Computed values

formula  case  functional  remark  result
reaction Cu(cod)* → Cu* + cod* on Cu(111)  cod: 1,5-cyclooctadiene  RPBE//rev-vdW-DF2  this method puts whole depositions too far uphill  energy change of the surface reaction, each species adsorbed on its own 0.91 eV
OH-functionalized amorphous SiO2 (4.1 groups/nm²)  reaction O-H* + SiH2I2 → O-SiHI2* + H2 (first ligand exchange), in-plane supercell area of 1.45 nm²  r²SCAN+rVV10  one patch of a glass that a learned potential made  zero-point vibrational energy (ZPVE) correction to the barrier from the adsorbed state -0.11 eV; ZPE correction to the TS energy (relative to separated reactants) -0.10 eV; zero-point energy correction to the adsorption energy before reaction 0.01 eV; ZPE contribution to ΔE_rxn (separated products relative to separated reactants) -0.22 eV
interstitial N at the Si-terminated NiSi2(111)–Ta-terminated WC-type TaN(0001) coincidence boundary  one solute atom per 0.88 nm², with TaN strained -1% and -1% to fit a 7:12 surface-cell match at 10.9° rotation  RPBE  the same calculation in r2SCAN missed its lab check; an idealized interface, with no sites tried inside the TaN; the conductor would break within itself first  Rice-Wang change in work of separation per solute atom, solute on the NiSi2 fracture surface (negative if embrittling) 1.38 eV
aqueous-phase attack of the HF2⁻ ion that cleaves the Si–N bond of Si(NH2)F2-N(SiH3)2 (a cluster representing silicon nitride)  3 additional explicit water molecules, 1 M etchant, associative mechanism  r²SCAN-D4/SMD//B3LYP-D4  this method missed its lab check  Gibbs free energy change from the separated reactants to the product complex at 25 °C -107.3 kJ mol⁻¹
Ta(NtBu)(NEt2)3 adsorbed on a free monolayer of MoS2, with one top S in 16 missing  coverage 0.72 per nm², intact  r²SCAN+rVV10  the gap nearly closes, so it's sensitive to the cell and method  adsorbate charge state from Bader charge analysis (net charge, electron gain negative) 0.04 e; ΔE_vac on adsorption -0.32 eV
an O vacancy in amorphous InGaZnO4 of low density (5.53 g/cm³)  mean over sites  HSE06 hybrid DFT  a learned potential made the glass; not checked against measurements  lowest single-step vacancy migration energy, charge state +2 0.69 eV
gas-phase reaction CHF3 → CF2 + HF  -  PBE0-D3(BJ)  not checked against measurements  ΔH_298K of reaction 251.6 kJ mol⁻¹; entropy change on reaction at a temperature of 298 K and a pressure of 1 bar 155 J/(mol K)
amorphous form of Ga2O3  O atom (bonded to 3 Ga; 3.18 Å from the defect) at an O vacancy holding one H (charge +1; as H on metal; the missing O was bonded to 3 Ga; nearest metals Ga at 1.7 Å, Ga at 2.5 Å, Ga at 2.6 Å, Ga at 3.6 Å and Ga at 3.6 Å)  HSE06 on r²SCAN geometries  such values missed their lab check; a learned potential made the glass; includes a lasting rearrangement of the glass; the sign means little, as η is near 1  ¹⁷O NMR quadrupolar coupling parameter C_Q 3.68 MHz
gas-phase reaction AlH3(OH2) → AlH3 + H2O  -  CCSD(T)//PBE0-D3(BJ)  -  BDE at 298 K 75.7 kJ mol⁻¹
dissociation of adsorbed BH2Br into adsorbed BHBr and H on Mo(321)  -  harmonic transition-state theory on r²SCAN+rVV10//rev-vdW-DF2  the same calculation in rev-vdW-DF2 missed its lab check on barriers  log10 of the forward rate constant in s⁻¹ at 200 °C 7.6; log10 of the forward rate constant in s⁻¹ at 300 °C 8.6; log10 of the forward rate constant in s⁻¹ at 400 °C 9.3; log10 kb (s⁻¹ per site, unit coverages) at 300 °C 7.7; log10 of the reactive sticking coefficient at 300 °C 0.0
ion-pair production in the gas phase (e + RuF3(OH) → RuF2(OH)⁺ + F⁻ + e)  -  PBE0-D3(BJ)//ωB97X-D3(BJ)  not checked against measurements; a ground state's spin is unsure  0 K thermochemical threshold energy 9.93 eV
H-loss step CNH* → CN* + H* on the ScSi(010) slab (Sc/Si-terminated, bulk cell edges c < a < b)  -  harmonic transition-state theory on r²SCAN+rVV10//rev-vdW-DF2  the same calculation in rev-vdW-DF2 missed its lab check on barriers; the program warned about an electronic state  log10 kb (s⁻¹ per site, unit coverages) at 300 °C -3.0